Computed values

Task: estimate the DFT-PBEsol result for cubic KI(001) in Fm-3m (17.5 Å slab).
Answer: mean distance to the nearest neighbour 3.480 Å, distance between the film's outermost nuclei 14.08 Å and shortest distance between two atoms 3.456 Å

Q: What does DFT-r2SCAN give for tetragonal Co$_2$NiSi$_6$(100) in I4/mmm (7.5 Å slab)?
A: The mean distance to the nearest neighbour is 2.293 Å, the distance between the film's outermost nuclei is 5.955 Å and the shortest distance between two atoms is 2.247 Å.

Task: estimate the PBE+D3(BJ) result for a sheet of hexagonal GaTe in P63/mmc (3 layers).
Answer: mean distance to the nearest neighbour 2.563 Å, height between the outermost atoms 21.70 Å and mean spacing of the layers 8.346 Å

Q: What does PBE+D3(BJ) give for a sheet of NbWS4 in Pm (4 layers)?
A: The mean distance to the nearest neighbour is 2.419 Å, the height between the outermost atoms is 20.89 Å and the mean spacing of the layers is 5.907 Å.

Task: estimate the DFT (LDA) result for the (100) surface of Hf2Si in I4/mcm (9.7 Å film).
Answer: mean distance to the nearest neighbour 2.662 Å, distance between the film's outermost nuclei 8.146 Å and shortest distance between two atoms 2.555 Å

Q: What does DFT-PBEsol give for orthorhombic PbF$_2$(001) in P2$_1$2$_1$2$_1$ (12.1 Å slab)?
A: The mean distance to the nearest neighbour is 2.271 Å, the distance between the film's outermost nuclei is 10.49 Å and the shortest distance between two atoms is 2.239 Å.

Q: What does DFT-PBEsol give for rutile IrO$_2$(100) (4.5 Å slab)?
A: The mean distance to the nearest neighbour is 1.944 Å, the distance between the film's outermost nuclei is 4.038 Å and the shortest distance between two atoms is 1.942 Å.

Q: What does DFT (LDA) give for the (110) surface of FePtNi2 in Pmmm (8.3 Å film)?
A: The mean distance to the nearest neighbour is 2.449 Å, the distance between the film's outermost nuclei is 6.316 Å and the shortest distance between two atoms is 2.404 Å.